W on Hf's site next to interstitial H in monoclinic HfO2 (space group P21/c) (net spin 1 μB at charge 0 and 2 μB at charge -1) was studied in HISS (remark: such values missed their lab check), where its Franck-Condon photoionization energy for electron release from charge -1 equals 2.80 eV.
Gallium-site rhodium in monoclinic Ga2O3 (6-fold O-coordinated Ga site, mean distance 2.00 Å, total magnetic moment 2 μB for q = +2 and 1 μB for q = +1) was studied in HISS (remark: the host also self-traps holes; such values missed their lab check), where its vertical excitation energy from the VBM to the defect level, initial charge state +2 equals 1.34 eV.
Within r2SCAN, Mo on In's site next to a vacancy of In in bixbyite In2O3 (space group Ia-3) (on the In site with 6 O neighbours at a mean 2.19 Å and the In site with 6 O neighbours at a mean 2.19 Å, net spin 0 μB at charge +2 and 1 μB at charge +1, in a metastable form at charge +1) (remark: one charge is never the lowest (negative U); such energies were too low in their lab check) is found to have a Franck-Condon photoionization energy for electron release from charge +1 of 1.02 eV.
Within HISS, oxygen-site fluorine in HfO4Zr (space group No. 7) (O site, CN = 1 Hf + 2 Zr, ⟨d⟩ = 2.11 Å, M = 0 μB (q = +1) and 1 μB (q = 0), metastable geometry for q = +1) (remark: such values missed their lab check) is found to have a Franck-Condon photoionization energy for electron release from charge 0 of 1.63 eV.
Within DD-r2SCAN, zirconium-site zinc in monoclinic O2Zr (spin magnetic moments of 0 and 1 μB in charge states 0 and -1, respectively) (remark: one charge is never the lowest (negative U); the host also self-traps holes; such values missed their lab check) is found to have a vertical excitation energy from the VBM to the defect level, initial charge state 0 of 5.97 eV.